According to r2SCAN, a Zn atom (neighbours O at 1.91, 1.97, 2.04 and 2.12 Å; nearest metal Ga at 3.00 Å; 7.98 Å from the defect) at an O vacancy holding one H (charge 0; as H on metal; the missing O was bonded to 3 In and 1 Zn; nearest metals In at 2.1 Å, Zn at 2.3 Å, In at 2.5 Å, In at 2.8 Å and Ga at 3.0 Å) in InGaZnO4 with an amorphous structure (remark: not checked against measurements; a learned potential made the glass; the isotropic part lacks core polarization; this form is never the stable one in HSE06) has an A_iso(⁶⁷Zn) of 23.4 MHz, a ⁶⁷Zn hyperfine coupling Axx (smallest-magnitude principal value) of 22.2 MHz, an intermediate-magnitude ⁶⁷Zn A-tensor principal component of 22.4 MHz and a ⁶⁷Zn HFC tensor principal value of greatest magnitude of 25.6 MHz.